At the RPBE ΔSCF on r2SCAN+rVV10 geometries level, a surface Ni atom (bonded to H and 4 Si, and to Si of the adsorbate; 0.2 Å above the adsorbate-free surface's top heavy atom) beside intact adsorbed SiH3(NMe2) on clean (010) face of orthorhombic NiSi (Pnma, shortest axis b) (surface coverage 0.89 nm⁻²) (remark: its lab check passed, but had no case like this; the thin slab distorts; the surface is metastable, as it has a lower form) shows a Ni 2p3/2 CLS relative to the substrate component of 0.01 eV.